According to r2SCAN + spin-orbit coupling, NaTl(BH4)2 in R-3m has a valence spin splitting of 0.00 meV, a valence spin splitting coefficient α of 0.00 eV Å, a conduction spin splitting of 0.00 meV and a conduction spin splitting coefficient α of 0.00 eV Å.
At the r2SCAN + spin-orbit coupling level, monoclinic ordered Rb0.4K0.6Br in C2/m, monoclinic shows a valence spin splitting of 0.00 meV, a valence spin splitting coefficient α of 0.00 eV Å, a conduction spin splitting of 0.00 meV and a conduction spin splitting coefficient α of 0.00 eV Å.
According to r2SCAN + spin-orbit coupling, trigonal strontium magnesium phosphide (SrMg5P4) in P-3m1, trigonal has a valence spin splitting of 0.00 meV, a valence spin splitting coefficient α of 0.00 eV Å, a conduction spin splitting of 0.00 meV and a conduction spin splitting coefficient α of 0.00 eV Å.
According to r2SCAN + spin-orbit coupling, Rb3AgCr2O8 in P-3m1 has a valence spin splitting of 0.00 meV, a valence spin splitting coefficient α of 0.00 eV Å, a conduction spin splitting of 0.00 meV and a conduction spin splitting coefficient α of 0.00 eV Å.
At the r2SCAN + spin-orbit coupling level, CH5N5O in Fdd2 shows a valence spin splitting of 0.00 meV and a conduction spin splitting of 0.00 meV.
According to r2SCAN + spin-orbit coupling, tetragonal barium strontium zinc nitride (BaSrZnN2) in I4mm, tetragonal has a valence spin splitting of 0.00 meV and a conduction spin splitting of 0.00 meV.
According to r2SCAN + spin-orbit coupling, paraelectric K2SeO4 has a valence spin splitting of 0.00 meV, a valence spin splitting coefficient α of 0.00 eV Å, a conduction spin splitting of 0.00 meV and a conduction spin splitting coefficient α of 0.00 eV Å.
At the r2SCAN + spin-orbit coupling level, C9H8N4O2S in P-1 shows a valence spin splitting of 0.00 meV, a valence spin splitting coefficient α of 0.00 eV Å, a conduction spin splitting of 0.00 meV and a conduction spin splitting coefficient α of 0.00 eV Å.